When SbCl5 in P63/mmc is calculated with HSEsol, the magnetic moment is 0.0 Bohr magnetons per atom.
When Li3Fe5S8 in I-4 is calculated with r²SCAN+rVV10 (remark: the magnetic order is undecided), the magnetic moment is 0.2 Bohr magnetons per atom.
We ran PBE on tetragonal BiNp₂O₂ in I4/mmm and found that its magnetic moment is 0.0 Bohr magnetons per atom.
We ran PBE on trigonal lutetium tellurate (Lu₂TeO₆) in P3̄1c and found that its magnetic moment is 0.0 Bohr magnetons per atom.
We ran r²SCAN+rVV10 on trigonal V₅O₄F₂ in P3̄m1 (remark: the magnetic order is undecided) and found that its magnetic moment is 0.0 Bohr magnetons per atom.
When ZnTaWO6 in Cmmm is calculated with r2SCAN, the magnetic moment is 0.0 Bohr magnetons per atom.
When monoclinic cadmium sulfite (CdSO₃) in P2₁/c is calculated with r2SCAN, the magnetic moment is 0.0 Bohr magnetons per atom.
We ran r2SCAN on TiVSn in P-3m1 and found that its magnetic moment is 0.0 Bohr magnetons per atom.
We ran r²SCAN+D4 on bulk Janus 2H-molybdenum sulfide selenide and found that its magnetic moment is 0.0 Bohr magnetons per atom.
When tetragonal Fe₂WO₆ in I4₁22 is calculated with PBE, the magnetic moment is 0.0 Bohr magnetons per atom.
We ran r2SCAN on tetragonal Nb₂FeB₂ in P4/mbm and found that its magnetic moment is 0.0 Bohr magnetons per atom.
We ran r2SCAN on hexagonal YbCuAs in P6̄2m and found that its magnetic moment is 0.0 Bohr magnetons per atom.
We ran PBE on orthorhombic NH₆B and found that its magnetic moment is 0.0 Bohr magnetons per atom.
We ran r²SCAN+U on monoclinic Ag₃Fe₂O₅ in C2/m and found that its magnetic moment is 0.0 Bohr magnetons per atom.
When tetragonal pentalithium aluminate (Li₅AlO₄) in I4̄2m is calculated with r2SCAN, the magnetic moment is 0.0 Bohr magnetons per atom.
We ran r2SCAN on β-silver copper sulfide and found that its magnetic moment is 0.0 Bohr magnetons per atom.
When monoclinic barium thiosilicate (Ba₂SiS₄) in P2₁/m is calculated with r²SCANh, the magnetic moment is 0.0 Bohr magnetons per atom.
We ran PBE on rhombohedral thorium(IV) nitride (Th₃N₄) in R3̄m and found that its magnetic moment is 0.0 Bohr magnetons per atom.
We ran PBE on cubic Sr₂Sn in Fm3̄m and found that its magnetic moment is 0.0 Bohr magnetons per atom.
When NaFeIr2O8 in P2/c is calculated with r²SCAN+U, the magnetic moment is 0.0 Bohr magnetons per atom.
We ran r2SCAN on cubic Tb₃Pd₃Sb₄ in I4̄3d (remark: 4f moments left out) and found that its magnetic moment is 0.0 Bohr magnetons per atom.
We ran r2SCAN on Ag2HfS3 in C2/c and found that its magnetic moment is 0.0 Bohr magnetons per atom.
We ran r2SCAN on hexagonal barium gallate (BaGa₂O₄) in P6₃22 and found that its magnetic moment is 0.0 Bohr magnetons per atom.
We ran r²SCAN+rVV10 on Ni2BeBi in P4/nmm and found that its magnetic moment is 0.0 Bohr magnetons per atom.
When rhombohedral sodium lanthanum titanate (NaLaTi₂O₆) in R32 is calculated with HSE06, the magnetic moment is 0.0 Bohr magnetons per atom.
When tetragonal Th₃O₄NH in I4̄m2 is calculated with r2SCAN, the magnetic moment is 0.0 Bohr magnetons per atom.
We ran r2SCAN on orthorhombic Fr₄Sn₂S₅ in Cmc2₁ and found that its magnetic moment is 0.0 Bohr magnetons per atom.
When monoclinic RbSn₂IrS₆ in C2/m is calculated with PBE, the magnetic moment is 0.0 Bohr magnetons per atom.
When monoclinic NiMn₂F₆ in C2/c is calculated with r²SCAN+U, the magnetic moment is 0.0 Bohr magnetons per atom.
When Na2PtH3 in P4/mmm is calculated with HSE06, the magnetic moment is 0.0 Bohr magnetons per atom.
We ran r2SCAN on orthorhombic LiAuS in Fddd and found that its magnetic moment is 0.0 Bohr magnetons per atom.
We ran r2SCAN on K2CS3·2H2O in P1 and found that its magnetic moment is 0.0 Bohr magnetons per atom.